DFT results

AgZn2AuO4 (C2/m), (201) surface by r²SCAN → surface energy 0.8 J/m2
BaLu2O4 (Pnma) by r²SCAN → bulk modulus 135 GPa
BaCa3Se4 (R-3m), temperature: 300, bands: hse06, carriers: holes, doping: 19 by strained cells' stresses (r2SCAN+rVV10) → longitudinal modulus, as AMSET was given it 92 GPa
wurtzite ZnO (P63mc) by r²SCAN → density 5.70 g/cm³, energy above competing phases -968 meV/atom, cohesive energy 3.77 eV/atom [measured: density = 5.6 g/cm³ (zincite), cohesive energy = 3.773 eV per atom]
Ru2Al4Si (Pnma), (101) facet by r²SCAN → work function 4.4 eV
Be2B2O5 (Pna21), temperature: 300 by r²SCAN → lattice thermal conductivity in its best direction at 300 K by the Boltzmann equation in r2SCAN 99.33 W/(m K), mean lattice thermal conductivity with one isotope of each element at 300 K by the Boltzmann equation in r2SCAN 82.35 W/(m K), share of the heat-carrying phonons' scattering that is by four-phonon collisions at 300 K by the Boltzmann equation in r2SCAN 1.4 %, free path beyond which half of the heat is carried at 300 K by the Boltzmann equation in r2SCAN 192.5 nm, lattice thermal conductivity along a at 300 K by the Boltzmann equation in r2SCAN 81.12 W/(m K), lattice thermal conductivity along b at 300 K by the Boltzmann equation in r2SCAN 62.41 W/(m K)
GdCuO2 (I41/amd) by r²SCAN → volume 15 Å³/atom
GaGe (P-3m1) by r²SCAN → spin polarisation of the current, negative for the minority spin 0.00 %, lowest plasma frequency of any direction 2.98 eV, highest plasma frequency of any direction 3.66 eV, resistivity times mean free path 31.1 10⁻¹⁶ Ω m², resistivity times mean free path, along the best axis 30.1 10⁻¹⁶ Ω m², resistivity times mean free path, along the worst axis 31.7 10⁻¹⁶ Ω m²